4H-carborundum, substitutional Al impurity at the Si site, 4H polytype, hexagonal (h) Si site, charge -1, no free-carrier scattering, 1e20 defects/cm³, averaged over directions | r2SCAN + T-matrix and Boltzmann transport (remark: this method missed its lab check on dopants that give free carriers; the defect's scattering is probably a little low) | 300 K lattice thermal conductivity with phonon MFPs boundary-limited to 20 nm: 30.6 W m-1 K-1 | 300 K lattice thermal conductivity with phonon MFPs boundary-limited to 100 nm: 84.6 W m-1 K-1 | 300 K lattice thermal conductivity with phonon MFPs boundary-limited to 1000 nm: 204 W m-1 K-1